GLLB-SC predicts that In3GaP4 (#38) (+1.5% (001) biaxial strain) has a directional harmonic mean hole mass ⟨1/m_h*⟩⁻¹ of 0.209 m_0.

PBEsol gives MgCd2Zn3S6 (P3m1) (+2% biaxial strain in the (11-20) plane) a directional harmonic mean hole mass ⟨1/m_h*⟩⁻¹ of 0.510 m_0, an E_strain of 5.813 meV per atom and a direction-averaged in-plane stress σ_ip (positive for tension) of 2.299 GPa.

r2SCAN gives Bi2Si3O9 (#176) (uniaxially strained by +2.4% along [1-100], zero transverse strain) a directional harmonic mean hole mass ⟨1/m_h*⟩⁻¹ of 2.232 m_0, an E_strain of 2.808 meV per atom and a longitudinal stress in uniaxial tension (+) or compression (−) of 3.120 GPa.

rMS-RPBEl gives Y3Ta2N5O2 (#139) (external pressure of 10 GPa) a directional harmonic mean hole mass ⟨1/m_h*⟩⁻¹ of 0.191 m_0.

rVV10 gives C6H5BrN2 (#2) (remark: doubtful) a directional harmonic mean hole mass ⟨1/m_h*⟩⁻¹ of 3.403 m_0.

PBEsol predicts that InGa3Al4N8 (#156) (uniaxial [0001] strain of +2.25%) has a directional harmonic mean hole mass ⟨1/m_h*⟩⁻¹ of 0.727 m_0, an E_strain of 5.872 meV per atom and a longitudinal stress in uniaxial tension (+) or compression (−) of 7.504 GPa.

optPBE-vdW predicts that AsS2 (#12) (uniaxial [010] strain of +1%) has a directional harmonic mean hole mass ⟨1/m_h*⟩⁻¹ of 0.451 m_0, an E_strain of 0.490 meV per atom and a longitudinal stress in uniaxial tension (+) or compression (−) of 0.670 GPa.

LAK predicts that K2AcBiSe4 (#10) has a directional harmonic mean hole mass ⟨1/m_h*⟩⁻¹ of 1.023 m_0.

r2SCAN gives IrSnTe (P21/c) a directional harmonic mean hole mass ⟨1/m_h*⟩⁻¹ of 0.275 m_0 and a median energy of optical excitations of 3.099 eV.

PBEsol gives CdS (#160) (uniaxial [1-100] strain of -3%) a directional harmonic mean hole mass ⟨1/m_h*⟩⁻¹ of 0.315 m_0, an E_strain of 3.572 meV per atom and a longitudinal stress in uniaxial tension (+) or compression (−) of -1.395 GPa. When unstrained CdS (wurtzite, zincblende) is measured, the hole mass is 0.8 m_e (300 K).

optB88-vdW predicts that TlGaF6 (R-3) (remark: doubtful) has a directional harmonic mean hole mass ⟨1/m_h*⟩⁻¹ of 3.140 m_0.

r2SCAN+rVV10 predicts that PbClI (Pnma) (remark: doubtful) has a directional harmonic mean hole mass ⟨1/m_h*⟩⁻¹ of 1.710 m_0.

SCAN predicts that GaBN2 (P-4m2) (+2% uniaxial strain along [110]) (remark: doubtful: the result may have an error that comes from the set-up or the analysis) has a directional harmonic mean hole mass ⟨1/m_h*⟩⁻¹ of 0.539 m_0.

r2SCAN predicts that KAuH2S2 (Pm) (on the lattice of RbAuH2S2) has a directional harmonic mean hole mass ⟨1/m_h*⟩⁻¹ of 2.152 m_0.

r2SCAN predicts that CuCoSnS4 (#74) has a directional harmonic mean hole mass ⟨1/m_h*⟩⁻¹ of 2.051 m_0, a Hill shear modulus of 51.60 GPa, an E_VRH of 131.2 GPa, a ν_H of 0.272 and a polycrystalline P-wave velocity of 5.786 km s⁻¹.

vdW-DF-cx predicts that BaPbHf2O6 (Pmm2) (+2.25% shear strain between [001] and [010]) (remark: doubtful) has a directional harmonic mean hole mass ⟨1/m_h*⟩⁻¹ of 1.551 m_0.

r2SCAN predicts that BaHfSb2O8 (C2/m) (+1.5% biaxial strain in the (001) plane, other dimensions held) (remark: doubtful) has a directional harmonic mean hole mass ⟨1/m_h*⟩⁻¹ of 3.736 m_0.

optB88-vdW predicts that Na3P (Pm-3m) has a directional harmonic mean hole mass ⟨1/m_h*⟩⁻¹ of 1.399 m_0.

r2SCAN+D3(BJ)-ATM gives AgSbS16F6 (#15) (external pressure of 2 GPa) a directional harmonic mean hole mass ⟨1/m_h*⟩⁻¹ of 2.259 m_0.

rVV10 predicts that Ge2H4O2SSe (#7) has a directional harmonic mean hole mass ⟨1/m_h*⟩⁻¹ of 1.150 m_0.

PBEsol predicts that Mg3Cd2Zn3O8 (Cm) (at 6 GPa) (remark: doubtful) has a directional harmonic mean hole mass ⟨1/m_h*⟩⁻¹ of 0.815 m_0.

r2SCAN predicts that Cs2TeO2F4 (I4/mmm) (remark: doubtful) has a directional harmonic mean hole mass ⟨1/m_h*⟩⁻¹ of 4.127 m_0.

PBEsol predicts that Lu2Zr2S7 (#227) (remark: doubtful: the gap is so narrow that the bands may be inverted) has a directional harmonic mean hole mass ⟨1/m_h*⟩⁻¹ of 0.243 m_0.

EV93 predicts that B4P3As (#121) has a directional harmonic mean hole mass ⟨1/m_h*⟩⁻¹ of 0.283 m_0.